| crystal | system | theory | remark | energy of the molecule beside the bond before it reacts (relative to the free gas and the empty glass) [eV] |
|---|---|---|---|---|
| GeSe₂ (amorphous) | reaction Ge-Se + HBr → Ge-Br + H-Se of one molecule with one Ge-Se bond, at one 2.51 Å bond picked as typical, with the attacked Ge bonded to 3 Se and 1 Ge, and the leaving Se to 3 Ge at angles of 105° and 111° to the bond | rev-vdW-DF2 on r2SCAN+rVV10 geometries | not checked against measurements; a learned potential made the glass | -0.54 |
| Si-rich a-SiN:H with 13 at.% H (Si₅₂N₅₆H₁₆ model) | reaction Si-H + HBr → Si-Br + H2 of one molecule with one Si-H bond, one 1.48 Å bond chosen as representative, whose attacked Si has 1 H, 2 N and 1 Si neighbours and whose leaving H has 1 Si | rev-vdW-DF2 on r2SCAN+rVV10 geometries | not checked against measurements; the glass is a bond-switching model; other bonds change too; the molecule is no longer intact at the start | -0.10 |
| HfSiO₄ (amorphous) | reaction Hf-O + CH3OH → Hf-OCH3 + H-O of one molecule with one Hf-O bond, single representative site, r(Hf–O) = 2.11 Å, 6 O on the attacked Hf, 1 Si + 2 Hf on the leaving O, angles to the bond 92°/135° | rev-vdW-DF2 on r2SCAN+rVV10 geometries | not checked against measurements; a learned potential made the glass; the search is unsure in glasses with a metal | 0.56 |
| WO₃ (amorphous) | reaction W-O + NH3 → W-NH2 + H-O of one molecule with one W-O bond, typical W–O site, d = 1.7 Å, attacked W coordinated by 5 O, leaving O coordinated by 1 W | PBE0-D3(BJ) on r2SCAN+rVV10 geometries | not checked against measurements; a learned potential made the glass; its cells are open ones, with large voids; the search is unsure in glasses with a metal | -1.25 |